GGA-PBEsol run on SrMn₂Cl₆ (P-31m, No. 162) finished: lowest q = 0 optical phonon frequency ν_opt (minus sign if imaginary) = 56.91 cm-1